Calculated properties

## α-cristobalite SiO2(101) with 4.9 × 10¹⁴ NH2 cm⁻², etch step (*O)3Si(NH2) + HF(g) + H2O(g) → (*O)2SiF(NH2) + *OH + H2O(g) (HF breaking the Si-O back bond, with H2O as the proton's relay), 1.63 nm² surface cell
rev-vdW-DF2//r2SCAN+rVV10 results
remark: not checked against measurements; a better way to the gas may need less; the surface is metastable, as it has a lower form
desorption energy of the gas-phase product: 0.61 eV